[RPBE//rev-vdW-DF2] IrCl(CO)3* + B* → Ir(CO)3* + BCl* on Ir(111) (21.3 B/nm² precoverage), in-plane cell area 1.03 nm² (remark: the search may have missed a lower arrangement of the layer): difference in gas-referenced transition-state energy between the covered and clean surfaces (covered − clean) = 1.44 eV
[optB88-vdW//rev-vdW-DF2] the reaction Ru(dmbd)(CO)3* → Ru(CH3C(CH2)C(CH2)CH2)(CO)3* + H* on Ru(10-15) precovered with 1.2 dmbd per nm², 1.69 nm² cell, dmbd: 2,3-dimethylbutadiene (remark: the same calculation in rev-vdW-DF2 missed its lab check on clean surfaces' barriers; the clean surface was searched harder than the layer; it binds differently on the clean surface): difference in gas-referenced transition-state energy between the covered and clean surfaces (covered − clean) = 1.00 eV